Calculated properties

With r2SCAN+rVV10, we obtain for a free-standing HfO$_{2}$ slab (parent phase: antipolar orthorhombic Pbca, orientation: (001), cation layers: 6) (Miller indices referred to a 10.0 × 5.2 × 5.0 Å cell, clean surface) (remark: not checked against measurements; it may have no barrier to the lower form; only metastable) a surface energy (mean of both faces) of 2.21 J/m2, an energy relative to the bulk monoclinic (P21/c) phase of 622.0 meV per cation, an energy above the lowest structure found for this film of 43 meV per cation and a magnitude of the difference between its faces' vacuum levels of 0.00 eV.
With one-shot HSE06 on r2SCAN+rVV10 orbitals and geometries, we obtain for a vacuum-separated ZrO$_{2}$ (010) slab containing 2 cation planes and constructed from the non-centrosymmetric orthorhombic structure (space group Pca2_1) (bare slab, polar direction along c) (remark: not checked against measurements; it may have no barrier to the lower form; only metastable) a surface energy (mean of both faces) of 1.57 J/m2 and an energy relative to the bulk monoclinic (P21/c) phase of 1380.1 meV per cation.
In the lab, Co (Fm-3m) shows a mean surface energy of 1.95 J/m² (solid at melting point). Calculations on the (3-1-20) surface of Co (space group P63/mmc) (unreconstructed, terrace ending in a close pair of planes, vicinal to (10-10), lowest-energy edge termination in PBEsol, whose least coordinated atom is Co with 7 neighbours) with LDA on rescaled PBEsol geometries (remark: not checked against measurements) yield a surface energy of 3.24 J/m2.
Calculations on an unsupported AlN(100) film (NaCl structure, Fm-3m, 8 cation layers) (2×2 lateral supercell (A = 32 Å²), top and bottom surfaces each carrying 2 HF) with PBEsol on r2SCAN+rVV10 geometries (remark: not checked against measurements; it may have no barrier to the lower form; only metastable) yield a surface energy (mean of both faces, relative to the crystal and free HF at 0 K) of 0.16 J/m2, an energy relative to the bulk wurtzite (P63mc) phase and free HF at 0 K of 227.7 meV per cation and an energy change from the bare film (per HF taken up, negative if favorable) of -1.368 eV.
With r2SCAN on r2SCAN+rVV10 geometries, we obtain for a free-standing Hf$_{0.5}$Zr$_{0.5}$O$_{2}$ slab (parent phase: antipolar orthorhombic Pbca, orientation: (001), cation layers: 6) (uncapped, strained -3% along both in-plane axes, Hf and Zr each occupying every other cation plane, face indexed on a 10.0 × 5.2 × 5.1 Å lattice) (remark: not checked against measurements; it may have no barrier to the lower form; only metastable) a surface energy (mean of both faces, relative to the equally strained crystal) of 1.86 J/m2, an energy relative to the bulk monoclinic (P21/c) phase without strain of 629.0 meV per cation and a magnitude of the difference between its faces' vacuum levels of 0.00 eV.
With PBEsol on r2SCAN+rVV10 geometries, we obtain for a freestanding rutile-type GeO$_{2}$ (P42/mnm) nanosheet with (101) faces and a thickness of 6 cation layers (2×1 supercell, 2 × (O adsorbed as peroxide) per 46 Å² cell on each surface) (remark: not checked against measurements) a surface energy (mean of both faces, relative to the crystal and free O2 at 0 K) of 1.92 J/m2, an energy relative to the bulk rutile (P42/mnm) phase and free O2 at 0 K of 461.7 meV per cation, an energy change from the bare film (per O added as a peroxide, taking up O2, negative if favorable) of 0.446 eV and a magnitude of the difference between its faces' vacuum levels of 0.00 eV.
With r2SCAN+rVV10 on rescaled PBEsol geometries, we obtain for the (375) surface of titanium mononitride (TiN) (space group Fm-3m, no. 225) (stepped surface vicinal to Ti-ended (111), unreconstructed, PBEsol ground-state edge termination at mid-range μ, 3-fold coordinated Ti as least-coordinated atom, 1 more N atom per period than bulk and terraces) (remark: not checked against measurements; run without spin, though a magnetic state lies lower) a surface energy (chemical potentials midway between the pure elements' limits) of 3.68 J/m2.
As measured, W (Im-3m) has a mean surface energy of 2.9 J/m² (crystal-vapour). Calculations on the (211) surface of W (space group Im-3m) (unreconstructed) with RPBE on rescaled PBEsol geometries (remark: not checked against measurements) yield a surface energy of 3.29 J/m2.
With PBEsol on r2SCAN+rVV10 geometries, we obtain for a free-standing (01-11) film of 6 cation layers cut from hexagonal (P-3m1) La2O3 (indexed on a 3.9 × 3.9 × 6.1 Å cell, 2×1 cell, with 8 H2O taken up on each face per 55 Å² cell) (remark: the same calculation in r2SCAN+rVV10 missed its lab check) a surface energy (mean of both faces, relative to the crystal and free H2O at 0 K) of -1.41 J/m2 and an energy change from the bare film (per H2O taken up, negative if favorable) of -0.908 eV.
Experimentally, Pt (Fm-3m) has a mean surface energy of 2.28 J/m² (solid at melting point). Calculations on the (243) surface of Pt (space group Fm-3m) (unreconstructed, vicinal to (111)) with RPBE on rescaled PBEsol geometries (remark: not checked against measurements) yield a surface energy of 1.44 J/m2.
With LDA on r2SCAN+rVV10 geometries, we obtain for a free-standing (110) film of 8 cation layers cut from cubic (fluorite, Fm-3m) CeO2 (at +2% biaxial strain, bare) (remark: not checked against measurements) a surface energy (mean of both faces, relative to the equally strained crystal) of 1.34 J/m2, an energy relative to the bulk cubic (fluorite, Fm-3m) phase without strain of 513.4 meV per cation, an energy of the equally strained crystal that it was cut from relative to the bulk cubic (fluorite, Fm-3m) phase without strain of 61.6 meV per cation and a magnitude of the difference between its faces' vacuum levels of 0.00 eV.
With r2SCAN+rVV10 on rescaled PBEsol geometries, we obtain for the crystal surface cut parallel to the (4 3 -1) plane of tungsten disilicide (WSi$_{2}$) (C11b-type, unreconstructed (110) vicinal, most stable edge termination (PBEsol, chemical potentials at midpoint), lowest-coordinated atom Si (CN = 5), stoichiometric step) (remark: not checked against measurements) a surface energy of 2.78 J/m2.